First-principles data

Task: estimate the DFT (r2SCAN) result for La$_3$Pt$_4$ in R-3.
Answer: net moment 0.00 μB/atom

Q: What does DFT (r2SCAN) give for Rb2ZnAlAs2Br in I-4m2?
A: The net moment is 0.00 μB/atom.

Q: What does DFT (r2SCAN) give for Ni$_3$As in I-4?
A: The net moment is 0.00 μB/atom.

Q: What does DFT (r2SCAN) give for Na$_6$BaSn$_2$O$_6$ in R-3?
A: The net moment is 0.00 μB/atom.

Task: estimate the DFT (r2SCAN) result for CuPS in Pnma.
Answer: net moment 0.00 μB/atom

Q: What does DFT-PBEsol give for TiMoRe$_2$ in Fm-3m?
A: The net moment is 0.00 μB/atom.

Q: What does DFT (r2SCAN) give for Al6 La5 Nd1 O18 in P321 (remark: 4f moments left out)?
A: The net moment is 0.00 μB/atom.

Task: estimate the hybrid DFT (HSE06) result for MgSn$_2$O$_5$ in P-1.
Answer: net moment 0.00 μB/atom

Task: estimate the DFT (r2SCAN) result for Rb$_4$SnO$_4$ in P-1.
Answer: net moment 0.00 μB/atom

Task: estimate the DFT (r2SCAN) result for CaPd$_2$Cd in I4/mmm.
Answer: net moment 0.00 μB/atom

Task: estimate the DFT (r2SCAN) result for Cs$_9$AuO in Cmmm.
Answer: net moment 0.00 μB/atom

Q: What does r²SCAN+U give for 2H delafossite CuGaO$_2$?
A: The net moment is 0.00 μB/atom.

Q: What does DFT (r2SCAN) give for Rb$_2$Si$_4$O$_9$ in P-1?
A: The net moment is 0.00 μB/atom.

Q: What does DFT (r2SCAN) give for Mg4Pt3H4 in I4/mmm?
A: The net moment is 0.00 μB/atom.

Q: What does r²SCAN+rVV10 give for Ti3Ru2RhSiP2 in Amm2?
A: The net moment is 0.00 μB/atom.

Q: What does hybrid DFT (HSE06) give for RbTlCu$_2$Ge$_2$S$_6$ in P4cc?
A: The net moment is 0.00 μB/atom.